Simulation summary

Calculations on As₂Se₂IBr (space group Pm, no. 6) with LDA (remark: doubtful: it includes the strain energy of another functional's geometry) yield an energy relative to the composition-weighted average of AsSeBr and AsSeI in their P21/m forms of 0.731 meV/atom.